1. a 5-atom Mo cluster on bare WC(0001), ending in W, lowest heaped or upright form: r2SCAN+rVV10 shortest Mo-Mo distance in the cluster 2.34 Å, min. distance to a surface tungsten atom 2.43 Å, Bader charge transfer from the cluster to the support (positive when the cluster loses electrons) -0.02 e, net spin magnetization of the cluster by Hirshfeld partitioning 0.5 μB, cluster adhesion energy referenced to the unrelaxed gas-phase cluster in its supported shape (positive means bound) 14.77 eV
2. 4-atom Mo cluster on the Pt(111) surface, most stable 3D or vertical isomer: r2SCAN+rVV10 (remark: the program warned about an electronic state) shortest Mo-Mo distance in the cluster 2.44 Å, min. distance to a surface platinum atom 2.60 Å, Bader charge transfer from the cluster to the support (positive when the cluster loses electrons) 1.91 e, net spin magnetization of the cluster by Hirshfeld partitioning 0.0 μB, cluster adhesion energy referenced to the unrelaxed gas-phase cluster in its supported shape (positive means bound) 12.23 eV
3. Mo3 cluster adsorbed on clean alpha-Al2O3(0001), most stable 3D or vertical isomer: r2SCAN+rVV10 shortest Mo-Mo distance in the cluster 2.16 Å, min. distance to a surface oxygen atom 2.06 Å, Bader charge transfer from the cluster to the support (positive when the cluster loses electrons) 0.29 e, net spin magnetization of the cluster by Hirshfeld partitioning 0.0 μB, cluster adhesion energy referenced to the unrelaxed gas-phase cluster in its supported shape (positive means bound) 4.77 eV
4. supported cluster of 4 molybdenum atoms on bare β-Mo2N(001), most stable 3D or vertical isomer: DFT (PBEsol) shortest Mo-Mo distance in the cluster 2.33 Å, min. distance to a surface nitrogen atom 2.08 Å, Bader charge transfer from the cluster to the support (positive when the cluster loses electrons) 0.35 e, net spin magnetization of the cluster by Hirshfeld partitioning 0.0 μB, cluster adhesion energy referenced to the unrelaxed gas-phase cluster in its supported shape (positive means bound) 10.41 eV